Computed values

With r²SCAN on HSE06 geometries, we obtain for C on O's site in wurtzite ZnO (space group P63mc) (charge -1, spin 1/2, about C1 symmetry, nucleus: Zn with 1 C at 1.95 Å and 3 O at 1.98 to 2.04 Å, 1.95 Å from the atom with the most spin) a zinc-67 nuclear quadrupole coupling constant (NQCC) of -19.5 MHz and a local spin population from Voronoi analysis of 0.043 electrons.